Simulation summary

Within r2SCAN+rVV10, the reaction Si-C + HCl → Si-Cl + H-C of one molecule with one Si-C bond in amorphous silicon oxycarbide with 9% C and no H (modelled as Si42C10O64) (at one 1.88 Å bond picked for a low transition state, with the attacked Si bonded to 2 O and 2 C, and the leaving C to 4 Si at angles of 87°, 109° and 139° to the bond) (remark: the glass is a bond-switching model) is found to have a zero-point correction to the energy of the molecule beside the bond before it reacts (relative to the free gas and the empty glass) of 0.05 eV and a zero-point correction to the reaction energy (from the free gas and the empty glass) of 0.17 eV.